Simulation summary

According to rVV10, SnMoS₂Se₂ in No. 156 has a mean atomic volume of 22.3 Å3/atom.
At the DFT (PBE) level, RuCo₃Si₈ in No. 65 ((001) in-plane biaxial strain of -2.25%, no out-of-plane cell relaxation) shows a near-Fermi-level density of states (DOS, window half-width ≈ 0.4 eV) of 0.371 states/eV per atom.